Computed values

Crystal & System & Functional & Result \\
\hline
gaseous Ti(OMe)4⁺ & doublet, cation of: tetramethoxotitanium & ωB97X-D3(BJ) & shortest Ti-O distance (center to ligand) 1.740 Å; longest Ti-O distance (center to ligand) 2.070 Å; smallest O-Ti-O angle 102 degrees; largest O-Ti-O angle 115 degrees \\
gaseous Ti(OH)4⁺ & doublet, cation of: tetrahydroxotitanium & ωB97X-D3(BJ) & shortest Ti-O distance (center to ligand) 1.736 Å; longest Ti-O distance (center to ligand) 2.104 Å; smallest O-Ti-O angle 95 degrees; largest O-Ti-O angle 116 degrees \\
gaseous [Ti(OMe)4]2 & - & PBE0-D3(BJ) & shortest Ti-O distance (centre to ligand) 1.801 Å; longest Ti-O distance (centre to ligand) 2.105 Å; intrinsic atomic orbital charge on the central Ti 1.53 e; Bader charge on the central Ti 2.35 e; distance between the two central atoms 3.277 Å \\
gaseous Ti(OMe)3(SMe) & name: (methanethiolato)trimethoxotitanium & ωB97X-D3(BJ) & shortest Ti-O distance (center to ligand) 1.773 Å; longest Ti-O distance (center to ligand) 1.785 Å; Ti-S distance 2.298 Å; smallest O-Ti-O angle 108 degrees; largest O-Ti-O angle 114 degrees; smallest O-Ti-S angle 106 degrees \\